{"formula": "tetragonal Ge1 Mg2 P4 Si1", "sg": "#82", "xc": "DFT-r2SCAN", "formation energy [eV per atom]": -0.46}
{"formula": "orthorhombic dibarium germanate (Ba2GeO4)", "sg": "#62", "xc": "DFT (LDA)", "remark": "doubtful: it includes the strain energy of another functional's geometry", "formation energy [eV per atom]": -2.80}
{"formula": "monoclinic Pd3 S3 Se2 W1", "sg": "#8", "xc": "DFT-HSE06", "formation energy [eV per atom]": -0.09}
{"formula": "MoAs2", "sg": "C2/m", "case": "started as C2", "xc": "DFT-HSE06", "remark": "doubtful: it includes the strain energy of another functional's geometry", "formation energy [eV per atom]": -0.33}